Computed values

At the DFT-LDA level, LaHfRh2 (space group P4/mmm, No. 123) shows an E_form of -0.7 eV atom⁻¹.

According to MS2, Ga5Al2PAs6 (space group R3m, No. 160) (remark: doubtful: it includes the strain energy of another functional's geometry) has an E_form of -0.4 eV atom⁻¹.